Computed values

[r²SCAN+rVV10] lanthanum-doped tetragonal Hf₀.₇₅Zr₀.₂₅O₂ (space group P42/nmc) with La on 12.5% of its cation sites and compensating vacancies on 3.12% of its O sites, stress-free, Hf₂₁Zr₇La₄O₆₂ SQS supercell, one configuration (remark: the tetragonal cell is distorted, and is tetragonal only on average; nearer to cubic than to tetragonal): mean Z* of La = 4.23 e, mean Z* of Hf = 5.23 e, mean Z* of Zr = 5.38 e, mean Z* of O = -2.65 e
[HSE06+rVV10 on r²SCAN+rVV10 geometries] one Pd atom on free-standing single-layer 1T-PtSe₂ with one Pt atom removed, at the site where it settles coming from above, 47 atoms per repeat unit of the sheet: highest occupied eigenvalue aligned to the electrostatic vacuum potential on the atom's side = -5.43 eV, ε_LUMO relative to E_vac on the atom's side = -4.48 eV
[ωB97M-V//r²SCAN+rVV10] hydroxylated monoclinic HfO₂(-111) with 2.3 terminal and 2.3 bridging OH/nm², reaction O-H* + Hf(OiPr)4 → O-Hf(OiPr)3* + iPrOH (first ligand exchange), surface supercell of 1.31 nm² (remark: not checked against measurements): pre-reaction adsorption energy, negative when bound = -4.38 eV, energy of the separated products relative to the separated reactants = -3.39 eV, energy of the adsorbed products relative to the separated reactants, before desorption = -3.78 eV, ΔE_des of the gaseous product = 0.39 eV
[HSE06] alpha-quartz SiO₂, Si-site Fe (Fe_Si), charge +1, spin 3/2, about C2 symmetry, nucleus: O with 1 Fe at 1.69 Å and 1 Si at 1.69 Å, 1.69 Å from the atom with the most spin, mean of 2 alike: p-orbital spin population in the atom's PAW sphere = 0.013 electrons
[RPBE] Re segregated at the Σ5 (310)[001] symmetric tilt grain boundary in bcc Mo, A = 0.78 nm² per solute (remark: only its sign in r2SCAN was checked against measurements): effect of solute on work of separation, per solute atom, Rice-Wang (positive = cohesion-enhancing, negative = embrittling), without solute rearrangement to other surface sites = 0.20 eV
[HSE06] HfZrO₄ (No. 2), O-site P (P_O), ordered alloy, Wyckoff 2i, site environment 1 Hf + 2 Zr + 1 O, d_avg = 2.20 Å (remark: the host's gap may be too narrow; not checked against measurements): (3+/+) charge transition level above the VBM = 2.99 eV, (3+/+) charge transition level below the CBM = 2.45 eV, (+/-) charge transition level above the VBM = 3.50 eV, (+/-) charge transition level below the CBM = 1.95 eV
[LAK on r²SCAN geometries] amorphous multicomponent oxide with In, Ga and Zn cations in a mole ratio of 1:3:2, O atom (neighbours Ga at 1.83 Å (which has 4 O), Ga at 1.87 Å (4 O), Zn at 2.02 Å (4 O); 1.45 Å from the defect) at an O vacancy (charge +1; the missing O was bonded to 2 Ga and 1 Zn; nearest metals Ga at 1.6 Å, Zn at 1.9 Å, Ga at 2.5 Å, Ga at 3.0 Å and In at 3.5 Å) (remark: a learned potential made the glass; it may ionize in a larger cell; this form is never the stable one in HSE06): spin-up minus spin-down s-electron count in the atomic PAW sphere = 0.012 electrons, p-orbital spin population in the atom's PAW sphere = 0.046 electrons
[LAK on r²SCAN geometries] amorphous InGaZnO4 (cooled at 270 K/ps), Zn atom (neighbours O at 1.93, 1.94, 1.98 and 2.02 Å; nearest metal In at 2.93 Å; 3.76 Å from the defect) at an O vacancy (charge +2; the missing O was bonded to 2 In and 2 Zn; nearest metals Zn at 1.6 Å, Zn at 1.9 Å, In at 2.5 Å, In at 2.6 Å and Ga at 3.0 Å) (remark: such values missed their lab check; a learned potential made the glass; includes a lasting rearrangement of the glass): ⁶⁷Zn quadrupolar coupling constant C_Q = 25.6 MHz, EFG asymmetry parameter η = 0.25
[r2SCAN] Ti_Ta substitutional defect in amorphous Ru₃₇Ta₃₇N₂₆, site average (remark: not checked against measurements; a learned potential made the glass; only 2 sites gave a value): substitution energy with bulk Ti and bulk Ta as reference states = -0.71 eV
[r2SCAN] Pca2₁ HfO₂ with 6.25% Sr on cation sites, compensated by vacancies on 3.12% of O sites, (111) film with εxx = εyy = -2% in the film plane, one quasirandom Hf₃₀Sr₂O₆₂ supercell, monodomain, index 1 for the long axis, index 3 for the polarization direction relative to fluorite (remark: not checked against measurements): stiffness matrix element C44 = 88 GPa, stiffness matrix element C55 = 78 GPa, stiffness matrix element C66 = 105 GPa
[HSE06 on r²SCAN+rVV10 geometries] polar o-ZrO₂ co-doped on the cation sublattice with In (6.25%) and Nb (6.25%), no applied stress, one quasirandom Zr₂₈In₂Nb₂O₆₄ supercell, single-domain homogeneous reversal, Pbcm-mediated, O crossing from one side of the cation planes to the other: calculated band-gap energy (at the transition state) = 4.80 eV
[RPBE] single Mo adatom on the Co(0001) surface whose outermost layer is one-quarter Pb (remark: not checked against measurements; the adatom is metastable, as it's lower once it enters or rearranges the surface; the added element's arrangement is assumed): activation energy for adatom hopping along the easiest direction = 1.010 eV, activation barrier for atomic exchange between the adatom and the surface layer = 0.984 eV
[transition-state theory on optB88-vdW//r²SCAN+rVV10] m-ZrO₂(-111) hydroxylated with 4.5 bridging OH nm⁻², reaction Ru(tmm)(CO)3 → Ru(tmm)(CO)2* + CO (Ru(tmm)(CO)3 = tricarbonyl(trimethylenemethane)ruthenium) at a full inhibitor layer of trimethoxy(propyl)silane (bound by Si(nPr)(OMe)3 + H* → SiC5H13O2* + CH4O; 2.3 per nm²), 1.33 nm² supercell, gas pressure 10 Pa (remark: not checked against measurements; from a constrained structure, not a true saddle; with estimated vibrations): log10[k(250 °C)/s⁻¹] for the adsorbed precursor state reacting = -39.8
[DD-PBE0 on HSE06 geometries] wurtzite AlN (No. 186), N-site C (C_N), charge +2, spin 1/2, about Cs symmetry, nucleus: Al with 3 N at 1.85 to 1.88 Å and 1 C at 1.95 Å, 1.95 Å from the atom with the most spin (remark: this charge is never the stable one; the ground state is unsure; the isotropic part lacks core polarization): ²⁷Al isotropic hyperfine coupling constant = -21.0 MHz, b(²⁷Al) = (A∥ − A_iso)/2 = -0.37 MHz
[ωB97M-V//PBE0-D3(BJ)] the gas-phase reaction PH2Et → PH3 + C2H4 (remark: not checked against measurements): ΔrH(298 K) = 101.3 kJ mol⁻¹, ΔG (298 K, 1 bar) = 59 kJ mol⁻¹, ΔG (500 K, 1 bar) = 31 kJ mol⁻¹, ΔG (700 K, 1 bar) = 3 kJ mol⁻¹
[ωB97M-V//ωB97X-D3(BJ)] gas-phase dissociative electron attachment e⁻ + TaF5(NHMe2) → TaF5⁻ + HNMe2 (remark: not checked against measurements): thermodynamic threshold energy at 0 K = 0.34 eV
[ωB97X-D3(BJ)] formation of RhHCl₃I from RhCl₃ and HI by gas-phase oxidative addition (remark: a species has a lower, rearranged form): I–H distance in the product (broken bond) = 2.98 Å, BO_Mayer(I–H) of the broken bond in the product = 0.00, Rh-I distance in the product (new bond) = 2.60 Å, Mayer bond index for the Rh-I bond formed in the product = 0.70, Rh-H distance in the product (new bond) = 1.48 Å, Mayer bond index for the Rh-H bond formed in the product = 0.92
[RPBE] substitutional P on the Si site at the Si-terminated CoSi₂(111)/Ta-terminated WC-type TaN(0001) coincidence interface, A = 0.86 nm² per solute, coincidence lattice of 7:12 surface meshes, azimuthal rotation 10.9°, TaN strained by -2.2% and -2.2% (remark: not checked against measurements; an idealized interface, with no sites tried inside the TaN): E_seg,min (from a substitutional site in bulk CoSi₂, negative if bound) = -0.54 eV
[HSE06 ΔSCF on r²SCAN geometries] amorphous multicomponent oxide with In, Ga and Zn cations in a mole ratio of 2:2:1, O atom (neighbours Zn at 2.05 Å (which has 4 O), In at 2.14 Å (6 O), In at 2.15 Å (5 O), In at 2.18 Å (6 O)), defect-free quenched configuration #8 (remark: not checked against measurements; a learned potential made the glass): O 1s core-level shift (CLS) from the mean O binding energy in the pristine film = -0.14 eV
[r²SCAN+rVV10] antipolar Pbca polymorph of ZrO₂ containing 12.5% niobium in its cation sublattice and 6.25% nitrogen in its anion sublattice, stress-free, Zr₂₈Nb₄O₆₀N₄ SQS supercell, one configuration (remark: not checked against measurements): short lattice constant of the pseudocubic cell = 5.011 Å, intermediate edge length of the pseudocubic cell = 5.074 Å, longest pseudocubic lattice parameter = 5.245 Å
[harmonic transition-state theory on rev-vdW-DF2] SiCl₂N(C(CH₃)(NCH₃))(CH₃)* → SiClN(C(CH₃)(NCH₃))(CH₃)* + Cl* on the Ni-terminated δ-Ni₂Si(100) surface (b < a < c) (remark: this method missed its lab check on barriers): base-10 logarithm of the forward reaction rate constant in s⁻¹ at 200 °C = 9.3, base-10 logarithm of the forward reaction rate constant in s⁻¹ at 300 °C = 9.8, base-10 logarithm of the forward reaction rate constant in s⁻¹ at 400 °C = 10.1, log10(k_rev/s⁻¹) at 300 °C, per site at unit coverages = 6.5
[r²SCAN+rVV10] HBr-treated bixbyite In₂O₃(111) (bare before treatment, 3.4 HBr/nm² adsorbed), cell area 1.78 nm² (remark: from a provisional projection): Br-In ICOHP (avg.), added Br attached to 2 In = -2.98 eV, avg. Br-In bond order from ICOBI, added Br on 2 In = 0.45
[HSE06 on r²SCAN+rVV10 geometries] indium-doped tetragonal HfO₂ (space group P42/nmc) with In on 6.25% of its cation sites and compensating vacancies on 1.56% of its O sites, stress-free, Hf₃₀In₂O₆₃ SQS supercell, one configuration (remark: not checked against measurements; the tetragonal cell is distorted, and is tetragonal only on average): energy of the highest filled state with respect to the polar Pca2_1 phase's, with the anions as the alignment reference = -0.02 eV, ΔE_CBM vs polar Pca21 phase (anion alignment) = 0.08 eV
[r²SCAN+rVV10] amorphous Si2N2O with 1.7 NH2, 3.4 OH and 3.4 NH per nm², (cyclopentadienyl)tris(dimethylamido)hafnium adsorbed, 1.18 nm² cell (remark: not checked against measurements; one patch of a glass that a learned potential made; the slab has a lower form): energy of molecular adsorption, with negative values meaning bound = -1.01 eV